Simulation summary

YSi₂ [No. 131]; r2SCAN+rVV10; net magnetic moment 0.0 μB/atom
CaMg4Sb2Te2 [R-3m]; optB86b-vdW; net magnetic moment 0.0 μB/atom
LiMo3Se3 [P63/m]; r2SCAN+rVV10; net magnetic moment 0.0 μB/atom
Li₂NbOF₅ [No. 8]; r2SCAN; net magnetic moment 0.0 μB/atom
Ti2TaGe2 [P4/mbm]; r2SCAN; net magnetic moment 0.0 μB/atom
LiBeBN₂ [No. 25]; r2SCAN; net magnetic moment 0.0 μB/atom
Y₂InSi₂ [No. 127]; r2SCAN; net magnetic moment 0.0 μB/atom
Na₂SrHgSb₂ [No. 26]; r2SCAN; net magnetic moment 0.0 μB/atom
Na₃Ag₃Sb₂ [No. 164]; PBE; net magnetic moment 0.0 μB/atom
SnO₂ [No. 62]; r2SCAN+rVV10; net magnetic moment 0.0 μB/atom
Sr₂H₃I [No. 164]; r2SCAN; net magnetic moment 0.0 μB/atom
InSeBr [No. 12]; r2SCAN+rVV10; net magnetic moment 0.0 μB/atom